compound & space group & case & experimental value & functional & remark & result \\
\hline
ZnCdMg$_2$O$_4$ & Pm, no. 6 & -0.8% biaxial strain in the (001) plane & - & AM05 & - & hole mass (harmonic mean over directions) 0.850 m_e; energy relative to the unstrained cell 0.724 meV/atom; mean in-plane stress, positive in tension -1.115 GPa \\
Be & P6$_3$/mmc, no. 194 & - & - & PET-MAD-S 1.6 (machine-learned potential) & - & lowest optical phonon at the zone centre (negative if imaginary) 464.0 cm⁻¹ \\
AlGa$_4$P$_2$As$_3$ & I$\bar{4}$m2, no. 119 & - & - & GFN1-xTB (tight binding) & - & lowest optical phonon at the zone centre (negative if imaginary) 53.54 cm⁻¹ \\
AlIn$_3$Pt$_2$ & Cmmm, no. 65 & -4.5% biaxial strain in the (001) plane & - & PBEsol & - & lattice constant a 8.459 Å; lattice constant b 11.97 Å; lattice constant c 4.631 Å; density 10.78 g/cm³; mean distance to the nearest neighbour 2.593 Å; shortest distance from Pt to its first shell of neighbours 2.504 Å \\
ZrSi$_2$C$_3$ & P6$_3$mc, no. 186 & - & - & PET-MAD-S 1.6 (machine-learned potential) & - & volume 12.3 Å³/atom \\
Sn3PbS2Se2 & - & sheet, -1.5% biaxial strain in its plane & - & SevenNet-l3i5 (machine-learned potential) & - & energy relative to the unstrained cell 3.006 meV/atom; mean in-plane stress, positive in tension -0.718 N/m \\
MoSSe & P$\bar{6}$m2, no. 187 & -2.4% uniaxial strain along [1-100] & - & LDA & - & energy relative to the unstrained cell 7.114 meV/atom; uniaxial stress, positive in tension -5.281 GPa \\
MgBaTe$_2$O$_7$ & Ama2, no. 40 & - & - & r²SCAN & - & formation energy -2.03 eV/atom \\
Ga$_2$InLuO$_6$ & R3, no. 146 & - & - & PBEsol & - & formation energy -2.31 eV/atom \\
Ti$_2$La$_2$O$_7$ pyrochlore & - & +1% biaxial strain in the (001) plane & unstrained Ti2La2O7 (monoclinic perovskite, P21): band gap = 3.8 eV & HSE06 & - & calculated band gap 4.36 eV \\
Zr$_2$ScLiO$_6$ & C2/m, no. 12 & - & - & r²SCAN & doubtful: it includes the strain energy of another functional's geometry & formation energy -3.35 eV/atom \\
TaWC2 & P4/mmm & - & - & PBE & - & formation energy -0.20 eV/atom \\
HfSi2O6 & C222 & +1.5% shear strain between [001] and [100] & - & HSE06@PBE & - & calculated band gap 6.63 eV \\
Al$_2$NiRu & P4/mmm, no. 123 & - & - & RPBE & - & density of states within about 0.2 eV of the Fermi level 0.360 states/eV per atom; mean Fermi velocity 5.186 10⁵ m/s; shear modulus (Hill average) 97.09 GPa; Young's modulus (Hill average) 244.2 GPa; elastic constant C11 268.9 GPa; elastic constant C12 122.6 GPa \\
Ti$_2$GeSi$_3$ & C222, no. 21 & +2.4% uniaxial strain along [001] & - & LDA & - & density of states within about 0.4 eV of the Fermi level 0.380 states/eV per atom \\
Ga$_3$NO$_3$ & P6$_3$/m, no. 176 & -0.5% biaxial strain in the (0001) plane & - & PBEsol & - & lattice constant a 8.200 Å; lattice constant c 3.120 Å; density 4.956 g/cm³; mean distance to the nearest neighbour 1.850 Å; shortest distance from Ga to its first shell of neighbours 1.823 Å; longest distance from Ga to its first shell of neighbours 1.886 Å \\
In2GaSb3 & Cc & -1% biaxial strain in the (010) plane & - & PBE & - & volume 33.8 Å³/atom \\
Mo$_4$W & R$\bar{3}$m, no. 166 & - & - & PET-OMAD-S (machine-learned potential) & - & formation energy 0.40 eV/atom \\
α-W$_2$C & P$\bar{3}$m1, no. 164 & +1.6% biaxial strain in the (0001) plane & - & MACE-MPA-0 (machine-learned potential) & without LO-TO splitting & highest zone-center phonon 473 cm-1 \\
CuFeNi4O8 & F-43m & - & - & PBE+U & - & formation energy -1.16 eV/atom \\
MgB$_2$ZrO$_6$ & R$\bar{3}$, no. 148 & -1.5% biaxial strain in the (0001) plane & - & PBEsol & - & strain normal to the (0001) plane 1.411 % \\
IrNiGeSi & Pm & - & - & PBEsol & - & lattice constant a 5.387 Å; lattice constant b 3.423 Å; lattice constant c 5.938 Å; density 10.67 g/cm³; mean distance to the nearest neighbour 2.351 Å; β of the conventional cell 90.06 ° \\
Mo$_4$SSe$_5$Te$_2$ & P3m1, no. 156 & -0.8% biaxial strain in the (0001) plane & - & PBE0@PBE & - & calculated smallest direct gap 2.330 eV \\
CdAg$_2$GeO$_4$ & P$\bar{3}$m1, no. 164 & - & - & PBE+D3 & - & density of states within about 0.2 eV of the Fermi level 0.337 states/eV per atom \\